{"compound": "L12 ZrAl3", "system": "on the lattice of ZrPt3", "method": "r2SCAN", "average distance from each atom to its closest neighbor [Å]": 2.844, "average distance from the Al site to its 12 nearest neighbors [Å]": 2.844}
{"compound": "Ta2Pb", "space_group": "I4/mmm", "system": "-3.6% biaxial strain in the (110) plane, other dimensions held", "method": "r2SCAN", "average distance from each atom to its closest neighbor [Å]": 2.825, "minimum distance from Pb to its nearest neighbors [Å]": 2.892, "longest Pb bond length in the first coordination shell [Å]": 2.969}